Calculated properties

crystal, case, theory, remark, dissociation energy at 0 K [eV]
gas-phase AsOCl2 fragmenting into AsOCl and atomic chlorine, -, r2SCAN-D4//ωB97X-D3(BJ), not checked against measurements, 1.52
gas-phase S(O)H fragmenting into SO and atomic hydrogen, -, B2GP-PLYP-D3(BJ)//ωB97X-D3(BJ), not checked against measurements, 2.34
gas-phase dissociation NsBu2 → CH3CH2CHNCH(CH3)CH2CH3 + CH3, parent molecule: di-sec-butylaminyl radical, PBE0-D3(BJ)//ωB97X-D3(BJ), not checked against measurements, 0.92
gas-phase dissociation ZnEt(iBu) → ZnEt + iBu, -, PBE0-D3(BJ)//ωB97X-D3(BJ), not checked against measurements, 2.78
gas-phase dissociation ZnMe(GeH3) → Zn(GeH3) + CH3, -, ωB97M-V//ωB97X-D3(BJ), not checked against measurements, 3.01
gas-phase dissociation 1-C4H8 → allyl + CH3, "parent molecule: 1-butene, allyl: allyl radical", PBE0-D3(BJ)//ωB97X-D3(BJ), not checked against measurements, 3.04
gas-phase SiCl3(OCH2CF3) fragmenting into SiCl2(OCH2CF3) and atomic chlorine, -, r2SCAN-D4//ωB97X-D3(BJ), not checked against measurements, 4.65
gas-phase GeH2(C2H4) fragmenting into GeH(C2H4) and atomic hydrogen, -, B2GP-PLYP-D3(BJ)//ωB97X-D3(BJ), not checked against measurements, 2.82